First-principles data

Task: estimate the HSE06 result for Sc on Hf's site next to a vacancy of O in monoclinic HfO2 (P21/c) (charge +2, spin 1/2, on the O site with 3 Hf at a mean 2.08 Å, about C1 symmetry, nucleus: O with 2 Hf at 2.04 to 2.16 Å and 1 Sc at 2.10 Å, 2.53 Å from the atom with the most spin).
Answer: p-projected spin magnetization within the atom's PAW sphere 0.095 electrons

Q: What does ωB97M-V/C-PCM//B3LYP-D4 give for the aqueous cleavage of the In-O bond of InF2(H2O)-OIn(OH)2(H2O) (a cluster model of In2O3) by HCl (3 further explicit waters, etchant at 1 mol/L, its parts already together, a path on which the metal first binds the new group) (remark: this method missed its lab check; the change with temperature is unreliable; the metal has fewer neighbors than in many solids, so may react far more easily than its film; the metal may hold too few waters; ωB97M-V's barriers on metals are below measured ones; forms with a further bridge, which can be much lower, were left out)?
A: The log10 of the Eyring rate constant per bond (s⁻¹) at 80 °C and 1 M preassociated etchant is 6.5.